Computed values

formula; space group; case; functional; remark; result
Hf2Co2In (100) surface; #127; 10.6 Å film; DFT (LDA); doubtful: it includes the strain energy of another functional's geometry; E_surf 2.05 J m⁻²
BaCaZnS3; #63; V_Zn× defect, 36-atom cell; DFT-PBEsol; doubtful: the moment doesn't fit the electron count, so bands are partly filled on this k-mesh; "net μ_spin per cell 1.001 μ_B; maximum atom-resolved spin moment 0.225 μ_B"
FePt4Zn (110) surface; #123; 5.8 Å film; HSE03; -; calculated bandgap 0.00 eV
Fe2NiGa; #139; -; PET-OMat-S (machine-learned potential); -; lowest ω_opt(Γ) (< 0 if imaginary) 161.1 cm^-1